crystal & space group & functional & CBM effective mass [m0] \\
\hline
rhombohedral PbGeF6 & #148 & r2SCAN meta-GGA & 0.77 \\
triclinic C20H38N2O8 & #2 & r2SCAN+rVV10 & 8.70 \\
orthorhombic C19H12N2O2 & #20 & r2SCAN+rVV10 & 5.40 \\
triclinic K5Tl(CO3)Se3 & #2 & r2SCAN meta-GGA & 0.78 \\